Task: estimate the rev-vdW-DF2 result for the reaction MoCp(NH)* → Mo(Cp)* + NH* on Mo/N-terminated β-Mo2N(001).
Answer: Mo-N distance in the transition state (breaking bond) 2.83 Å, magnitude of the transition state's imaginary frequency (rigid slab) 276 cm-1, net Bader charge on the adsorbate in the transition state -0.57 e and zero-point correction to the forward barrier -0.06 eV